We ran GGA-PBEsol on Pt3Cu in P4/mmm, no. 123 and found that its intraband plasma frequency ωp (isotropic average) is 7.067 eV, its basal-plane Drude plasma energy ħω_p is 7.471 eV, its c-axis Drude plasma frequency is 6.181 eV, its ρ × λ (directional average) is 4.959 10⁻¹⁶ Ω m², its resistivity–mean free path product in the basal plane is 4.543 10⁻¹⁶ Ω m² and its (ρλ)_c is 6.073 10⁻¹⁶ Ω m².
We ran r²SCAN on ScBa2AsO6 in Fm-3m, no. 225 (remark: doubtful) and found that its orientationally averaged effective hole mass (harmonic average) is 1.305 m_0.
When NaHSe in I4mm is calculated with HSE06+BSE, the binding energy E_bind of the lowest momentum-direct exciton is 0.581 eV and the lowest bright exciton energy is 2.531 eV.
We ran MACE-MPA-0 (machine-learned potential) on Al2CuPt3 in P4/mmm, no. 123 and found that its lowest zone-centre optic mode frequency (negative when imaginary) is 60.79 cm⁻¹.
When AlMgB4 in P6/mmm, no. 191 (2/2 SL) is calculated with HISS, the calculated energy gap is 0.00 eV. As measured, AlMgB4 (phase not stated) has a band gap of 0 eV (a metal, no gap).
When ZrTe2 in R-3m, no. 166 (under 3 GPa pressure) is calculated with rVV10 (remark: without LO-TO splitting), the highest Γ-point phonon frequency is 216 cm⁻¹.
When Zn2AuLaSi in Imm2, no. 44 is calculated with r²SCAN-L, the calculated energy gap is 0.00 eV.
We ran GGA-PBEsol on FeO2 in P42nm and found that its calculated energy gap is 0.00 eV.